According to r2SCAN, the boron–magnesium complex (B_Ga–Mg_Ga) in gallium mononitride (charge -1, C1 symmetry, local vibrational mode: the 8th highest of 8, in a phonon gap) (remark: its lab check passed, but had no case like this) has a harmonic wavenumber of 455 cm-1 and a harmonic wavenumber (¹⁰B in place of ¹¹B at the defect's B) of 459 cm-1.

According to r2SCAN + T-matrix and Boltzmann transport, interstitial fluorine in beta-gallium sesquioxide (C2/m) (charge state -1, free-carrier scattering neglected, defect concentration 1 × 10²⁰ cm⁻³, directionally averaged) (remark: this method missed its lab check on dopants that give free carriers; the defect's scattering is probably a little low; probably a little high, from the phonon mesh) has a reduction of the lattice thermal conductivity at 300 K of 14 % and an added thermal resistivity at 300 K of 8.4 m K/kW.

According to r2SCAN with half a core hole, an O atom (of a hydroxyl; neighbours In at 2.09 Å (which has 5 O), Zn at 2.09 Å (4 O), In at 2.27 Å (6 O); H at 1.001 Å; 1.0 Å from the defect) at interstitial H (charge +1; as a hydroxyl; nearest metals In at 2.4 Å, In at 2.7 Å, Zn at 2.8 Å, Ga at 2.8 Å and In at 2.9 Å) in glassy InGaZnO4 (spectrum broadened by 1 eV, photon energies calibrated using the experimental ZnO peak) (remark: not checked against measurements; a learned potential made the glass) has a peak cross-section of the O K-edge absorption (1st of 3 peaks) of 0.90 Mb, a peak cross-section of the O K-edge absorption (2nd of 3 peaks) of 1.32 Mb and a peak cross-section of the O K-edge absorption (3rd of 3 peaks) of 0.53 Mb.

At the LC-ωPBE-D3(BJ)/SMD//B3LYP-D4 level, the wet-etch step in which H3PO4 in water breaks the Si-N bond of the SiCN cluster model Si(CH3)(OH)2-NHSiH3 (3 additional explicit water molecules, 1 M etchant, associative mechanism) (remark: this method missed its lab check; ωB97M-V's Si-N barriers are far below those from measured etch rates) shows a Gibbs energy barrier at 25 °C (largest rise from the reactants or any minimum reached first) of 44.5 kJ/mol and a log10 of the Eyring rate per bond in s⁻¹ (25 °C, 1 mol/L of etchant) of 5.0.

According to optB88-vdW//r2SCAN+rVV10, the reaction O-H* + MoO2Cl2 → O-MoO2Cl* + HCl at a full inhibitor layer of HCOOH (bound by HCOOH + OH* → CHO2* + H2O; 4.5 per nm²), less one molecule per cell, on amorphous Al2O3 with 7.2 OH per 100 Å² of surface (supercell area of 1.11 nm²) (remark: not checked against measurements; one patch of a glass that a learned potential made; the slab has a lower form) has a reaction energy (from the separated reactants to the adsorbed products) of -0.21 eV and a reaction energy (from the separated reactants to the separated products) of 0.34 eV.

At the r2SCAN level, a-InGaZnO (In:Ga:Zn = 3:1:1) with one O atom replaced by F (O site with Ga–O = 1.87 Å and In–O = 2.18, 2.25, 2.30 Å before defect formation, E_F = E_CBM, chemical potentials from ½F2 and ½O2) (remark: a learned potential made the glass; not checked against measurements; one site in one model) shows a formation energy (charge +1) of -0.90 eV.

According to LC-ωPBE-D3(BJ)/SMD//B3LYP-D4 with no outer waters, [Fe(C3H4N2)(H2O)5]^3+ + C3H4N2 <=> [Fe(C3H4N2)2(H2O)4]^3+ + H2O (aqueous) (ligand, in any protonation state: pyrazole) (remark: the same calculation in ωB97M-V/SMD missed its lab check; the method's mean absolute error on like measurements is 8.8 log units) has a log10 of the binding constant at 25 °C of 4.1.

According to optB88-vdW//rev-vdW-DF2, the reaction RuO(cymene)* → Ru(cymene)* + O* on Ru(0001) (cymene: p-cymene) (remark: the same calculation in rev-vdW-DF2 missed its lab check) has an activation barrier from the adsorbed reactant of 0.14 eV.